## Ga2AlAs3 (P3m1, no. 156), (11-20)-oriented surface, film 10.2 angstroms in thickness
DFT-r2SCAN results
remark: doubtful: it includes the strain energy of another functional's geometry
E_surf: 0.76 J m⁻²

## CaZn2Sb2 (P-3m1, no. 164), (11-20)-oriented surface, film 6.7 angstroms in thickness
DFT-PBE results
E_surf: 0.47 J m⁻²

## In5P4Sb (R3m), (11-20) surface, 4.2 Å film
vdW-DF-cx results
calculated minimum direct band gap: 1.856 eV

## ZnCd5S2Se4 (R3)
Stillinger-Weber (force field) results
Debye temperature ΘD from the average sound velocity: 280.7 K

## NbVO4 (I41md, no. 109)
MACE-MPA-0 (machine-learned potential) results
c44: 72.80 GPa
νH: 0.325
longitudinal sound velocity vl (polycrystalline): 7.793 km/s
transverse elastic wave velocity in the polycrystal: 3.968 km/s
Debye temperature ΘD from the average sound velocity: 584.0 K

## PtZnAl4 (I422, no. 97), (100)-oriented surface, film 12.3 angstroms in thickness
DFT (LDA) results
E_surf: 1.32 J m⁻²

## Al2O3 (R3m), neutral O vacancy (site 1 of 3), 35-atom cell
DFT-r2SCAN results
calculated maximum bandgap in the neighbourhood of the Fermi energy: 3.941 eV
calculated energy separation between the highest filled and lowest empty states: 3.941 eV
expt.: undoped Al2O3 (phase not stated): band gap = 8.7 eV (approximate value)

## SnGe2SiO8 (P2, no. 3), neutral Ge vacancy (site 2 of 2), supercell size: 24 atoms
DFT-r2SCAN results
average outward breathing displacement of the defect's nearest neighbours: 0.066 Å
largest displacement of a host atom: 0.230 Å

## AgCd (Pm-3m, no. 221), (110)-oriented surface, film 11.7 angstroms in thickness
PET-OMAD-S (machine-learned potential) results
E_surf: 0.86 J m⁻²

## Ta2O5 (Cmmm, no. 65), (010)-oriented surface, film 19.4 angstroms in thickness
DFT (LDA) results
E_vac − E_VBM: 5.91 eV

## Ga2AsSb (R3m, no. 160), neutral Sb vacancy (site 1 of 2), supercell size: 32 atoms
DFT (LDA) results
density of states N(E) averaged over approximately EF ± 0.4 eV: 0.137 states/eV per atom

## Mg2SnSiP4 (I-4)
DFT-PBE results
longitudinal sound velocity vl (polycrystalline): 6.064 km/s
transverse elastic wave velocity in the polycrystal: 3.272 km/s
Debye temperature ΘD from the average sound velocity: 380.8 K

## Hf2CoCuGe2 (R3m, no. 160), (11-20)-oriented surface, film 8.2 angstroms in thickness
DFT-HSE06 results
remark: doubtful: the step to a band edge, which was taken from another method's bands, may not hold here
E_vac − E_VBM: 4.20 eV

## CoNi3Si8 (Pmmm, no. 47), neutral Si vacancy (next to 4 Ni), relative to the pure elements, supercell of 24 atoms
DFT-PBEsol results
formation enthalpy: 1.59 eV

## Ge5STe4 (Cm, no. 8), (010)-oriented surface, film 4.2 angstroms in thickness
HSE06@PBE results
calculated minimum direct band gap: 1.276 eV

## Pt2CdSn (P-6m2, no. 187), (11-20)-oriented surface, film 4.1 angstroms in thickness
DFT (LDA) results
E_surf: 1.41 J m⁻²

## TiAl2GaO6 (R3)
DFT-PBEsol results
magnetic moment: 0.10 μ_B/atom

## beta-GaS (P63/mmc), neutral Ga-on-S antisite, under +0.8% of biaxial strain in the (0001) plane, 32-atom cell
PBE+D3(BJ) results
average outward breathing displacement of the defect's nearest neighbours: -0.030 Å
largest displacement of a host atom: 0.048 Å

## cubic ScN
DFT-PBEsol results
density of states N(E) averaged over approximately EF ± 0.4 eV: 0.040 states/eV per atom

## PbSiAs2 (R3m, no. 160)
PET-OMat-S+D3(BJ) (machine-learned potential) results
lowest zone-center optical phonon frequency (negative if imaginary): 37.03 1/cm

## Na2S (Fm-3m, no. 225)
MACE-MPA-0+D3(BJ) (machine-learned potential) results
E_f: -1.19 eV atom⁻¹
expt.: formation enthalpy = -364.8 kJ/mol (298 K)

## SnGe3 (C2/m, no. 12), (001)-oriented surface, H-terminated 21.5 Å slab
DFT-r2SCAN results
remark: doubtful
density of states N(E) averaged over approximately EF ± 0.2 eV: 0.024 states/eV per atom

## FeCoPt2 (Pmmm)
BLYP results
magnetic moment: 1.37 μ_B/atom

## TiSnS4 (P2/m, no. 10)
PET-OMat-S (machine-learned potential) results
remark: doubtful: it includes the strain energy of another functional's geometry
E_f: -0.75 eV atom⁻¹

## LiBiI4 (Imma, no. 74), (110)-oriented surface, film 6.3 angstroms in thickness
DFT-PBEsol results
electron affinity χ: 4.02 eV

## K4HfZrF12 (C2, no. 5)
DFT-PBEsol results
density: 4.238 g/cm^3
average distance from each atom to its closest neighbor: 2.208 Å
length of lattice vector a: 6.526 Å
b-axis length: 11.39 Å
c-axis length: 6.894 Å
conventional unit cell angle β: 90.42 deg

## Na3LiAgCl3Br2 (Imm2, no. 44)
PET-MAD-S 1.6 (machine-learned potential) results
transverse elastic wave velocity in the polycrystal: 2.088 km/s
Debye temperature ΘD from the average sound velocity: 245.7 K

## Hf2SSeTe2 (Cm, no. 8), P at the S position, 1 out of 6
PBE+D3(BJ) results
density of states N(E) averaged over approximately EF ± 0.4 eV: 0.190 states/eV per atom

## trigonal Te (P3121), (10-11) surface, 11.6 Å film
DFT-PBE results
electron work function: 5.18 eV
expt.: Te (P3121): work function = 4.7 eV (polycrystal, preferred literature value)

## In2PSb (P-4m2)
DFT-PBEsol results
length of lattice vector a: 4.379 Å
c-axis length: 6.215 Å

## AgNO2 (Imm2, no. 44), sheet, 3 layers thick
HSE06@PBE results
E_vac − E_VBM: 7.51 eV

## Tl3GaAl4 (R-3m, no. 166)
MACE-MPA-0 (machine-learned potential) results
bulk modulus B0: 40 GPa